First-principles data

Formula  Space group  Case  Functional  Remark  Result
Cr-Au compound CrAu₂  Pnma  -  r2SCAN meta-GGA  not the ground state  cell volume per atom 17.0 Å³ per atom
Fe5Pt3  C2/m  -  DFT (PBEsol)  -  magnetic moment 1.84 Bohr magnetons per atom
PoCl2  Fm-3m  -  HSE06 hybrid DFT  -  calculated band gap 0.00 eV
C₁₀H₁₅N₃O₈  P1  at 2 GPa  HSE06+D3  -  unit-cell parameter a 5.023 angstrom; b-axis lattice constant 7.656 angstrom; unit-cell parameter c 8.004 angstrom; theoretical density 1.799 g/cm^3; average nearest-neighbour interatomic distance 1.102 angstrom; shortest bond length from N to its first coordination sphere 1.024 angstrom